{"formula": "α-cristobalite SiO2(101) with 4.9 Si-H per nm²", "case": "etch step (*O)3SiH + HF(g) → (*O)2SiHF + *OH (HF breaking the Si-O back bond), 1.63 nm² cell", "xc": "transition-state theory on RPBE//r2SCAN+rVV10", "remark": "r2SCAN+rVV10 missed its lab check on barriers", "log10 of the rate of crossing the barrier in s⁻¹ (from the gas at 1 Torr, per free site, 25 °C)": -16.3, "log10 of the rate of crossing the barrier in s⁻¹ (from the gas at 1 Torr, per free site, 250 °C)": -8.2, "log10 of the rate of crossing the barrier in s⁻¹ (from the gas at 1 Torr, per free site, 600 °C)": -3.8}
{"formula": "Si(100)-(2×1), with one H on each dimer atom", "case": "reaction Si-H* + B2H6 → Si-B2H5* + H2 (ligand exchange on a hydrogen-ended surface), 1.18 nm² cell", "xc": "transition-state theory on HSE06-D3(BJ)//r2SCAN+rVV10", "remark": "not checked against measurements; other bonds change too", "log10 of the rate of crossing the barrier in s⁻¹ (from the gas at 1 Torr, per free site, 100 °C)": -11.5, "log10 of the rate of crossing the barrier in s⁻¹ (from the gas at 1 Torr, per free site, 200 °C)": -8.5, "log10 of the rate of crossing the barrier in s⁻¹ (from the gas at 1 Torr, per free site, 300 °C)": -6.5, "log10 of the rate of crossing the barrier in s⁻¹ (from the gas at 1 Torr, per free site, 400 °C)": -5.1, "log10 of the rate constant of crossing the barrier in s⁻¹ (from the adsorbed state, 100 °C)": -4.4, "log10 of the rate constant of crossing the barrier in s⁻¹ (from the adsorbed state, 200 °C)": -0.9}